Simulation summary

According to LDA, the (100) surface of MnNiP (space group P4/nmm) (8.4 Å film) (remark: doubtful: it includes the strain energy of another functional's geometry) has a surface energy of 1.7 J/m2.

At the HISS level, the (110) surface of MgY2Ag (space group P4/mmm) (5.2 Å film) (remark: doubtful: it includes the strain energy of another functional's geometry) shows a surface energy of 1.1 J/m2.

According to r²SCAN, a (010)-oriented surface of CoIn2 (space group Fddd) (9.4 Å slab) (remark: doubtful) has a surface energy of 0.6 J/m2.

According to HSE, a (10-11)-oriented surface of Ba4Zn2In (space group R-3m) (4.9 Å slab) (remark: doubtful: it includes the strain energy of another functional's geometry) has a surface energy of 0.4 J/m2.